## Pb1 S2 Sn1 [P3m1], gold-on-lead substitution, 1 in every 9 substituted
r2SCAN+rVV10 results
calculated energy gap between occupied and unoccupied states: 0.000 eV

## Co1 Ni1 Zn1 Zr1 [F-43m], (110) slab, 6.3 Å thick film
r²SCAN results
specific surface energy: 1.87 J m-2

## C6 Nb1 Ta4 Ti1 [P3m1], neutral tantalum vacancy (site 3 of 4), 48 atoms per supercell, pure elements as reference
DFT-LDA results
remark: doubtful: it includes the strain energy of another functional's geometry
energy of formation: 4.91 eV

## CoPd3 [I4/mmm], (100) surface, 7.6 Å film
MACE-MPA-0 (machine-learned potential) results
specific surface energy: 1.66 J m-2

## Al2 Sc2 Zn1 [P4/mbm], (100) slab, 13.1 Å thick film
HSE results
calculated E_gap: 0.00 eV

## Al5As3Sb2 [Cm]
PET-OMat-S+D3(BJ) (machine-learned potential) results
lowest zone-center optical phonon frequency (negative if imaginary): 56.48 1/cm

## Se6 Ta1 Zr2 [R-3]
r2SCAN+D3(BJ) results
unit-cell edge length a: 6.362 Å
c: 18.59 Å
ρ_calc: 6.401 g/cc
mean nearest-neighbor separation: 2.621 Å
mean interlayer distance: 6.197 Å

## Co8 Mg3 Nb1 [P3m1], neutral cobalt-on-magnesium antisite defect (next to 12 Co, 3 Mg and 1 Nb), 36 atoms per supercell, pure elements as reference
PET-OMat-S (machine-learned potential) results
energy of formation: 0.70 eV

## B1 Ga1 N1 P1 [C2/m], 2D sheet, 3 ML
rVV10 results
ionization energy: 5.51 eV

## MAX-phase Ti2GaC, (11-20) slab, 6.1 Å thick film
r²SCAN results
calculated E_gap: 0.00 eV

## As5 Ga6 P1 [Cm], (010) slab, 11.9 Å thick film
r²SCAN results
mean nearest-neighbor separation: 2.404 Å
distance between the top and bottom atomic planes of the slab: 10.46 Å
closest atom–atom distance: 2.342 Å

## Ag1 Ge1 La1 Te3 [P21/m], neutral tellurium-on-germanium antisite defect, 24 atoms per supercell, pure elements as reference
GGA-PBEsol results
energy of formation: 1.34 eV

## Al2 Ni1 Sc1 [Cmcm], (001) slab, 10.0 Å thick film
GAM results
DOS within ~0.2 eV of EF: 0.715 states/eV per atom

## Fe1 Mn1 Ta2 [P4/mmm], cobalt-on-manganese substitution, 1 in every 8 substituted
r²SCAN results
DOS within ~0.4 eV of EF: 0.544 states/eV per atom
spin polarization near the Fermi level: 51.32 %
total magnetization of the cell: 9.188 μB
maximum site-projected spin moment: 1.564 μB

## Al1 Ni2 O4 [I41/amd], neutral boron at an interstitial site, 28 atoms per supercell, pure elements as reference
r²SCAN results
energy of formation: -2.35 eV

## Fr2 Rb1 Sb1 [P63/mmc], (0001) slab, 18.0 Å thick film
HISS results
remark: doubtful: this k-mesh is coarse for a metal
electron affinity: 1.53 eV

## Hf3TaNb2C6 [C2/m], (010) surface, 4.8 Å film
r2SCAN+SOC results
DOS within ~0.2 eV of EF: 0.453 states/eV per atom

## Sr6Ga5N [R-3c], neutral Ga vacancy (3-fold site), 24-atom cell
r2SCAN+D3(BJ) results
DOS within ~0.4 eV of EF: 0.424 states/eV per atom

## Au1 Ba1 Sb1 Se3 [P21/m], (010) slab, 6.1 Å thick film
r²SCAN results
electron affinity: 3.64 eV

## As3 Ga1 In4 Sb2 [Cm]
r²SCAN results
unit-cell edge length a: 14.56 Å
lattice parameter b: 4.383 Å
c: 10.72 Å

## BaPdS2 [Cmcm]
PET-OMat-S+D3(BJ) (machine-learned potential) results
average volume per atom: 25.1 Å³ per atom

## Rb2CoI4 [P21/m], neutral Rb vacancy (11-fold site), 28-atom cell, from the pure elements
GGA-PBEsol results
energy of formation: 3.17 eV

## Zr2ZnAl [I4/mmm]
GGA-PBEsol results
lowest zone-center optical phonon frequency (negative if imaginary): 145.6 1/cm

## Cr3NAs [I4/mcm], (100) surface, 7.9 Å film
r²SCAN results
remark: doubtful
calculated E_gap: 0.00 eV

## Cd1 Cl1 F2 Tl1 [P4mm]
DFT-LDA results
bulk modulus B0: 48 GPa

## Li1 O9 Ru2 Sr3 [P-3]
r²SCAN results
unit-cell edge length a: 5.517 Å
c: 6.777 Å

## Eu1 Hg1 [Pm-3m], (110) slab, 5.4 Å thick film
HISS results
magnetic moment: 3.70 Bohr magnetons per atom

## Al1 As4 B1 Ga2 [Cm], (010) slab, 9.6 Å thick film
WC results
remark: doubtful: it includes the strain energy of another functional's geometry
specific surface energy: 0.64 J m-2

## As3 Se2 [R-3m]
r2SCAN+D3(BJ) results
DOS within ~0.4 eV of EF: 0.404 states/eV per atom

## Ir4 Mg1, slab cut parallel to the (110) plane, thickness ≈ 13 Å, indexed as {210} in the underlying cubic cell, Pt substituted for the outermost Ir
GGA-PBEsol results
DOS within ~0.2 eV of EF: 0.990 states/eV per atom

## Al8 Nb1 Pt6 [Cm], close dopant pair
r2SCAN+SOC results
remark: doubtful: it includes the strain energy of another functional's geometry
pairwise interaction energy ΔE_int (positive = repulsive): -0.615 eV

## S4 Sn1 Zr1 [C2/m], 2D sheet, 1 monolayer
HISS results
effective mass of electrons: 0.83 m₀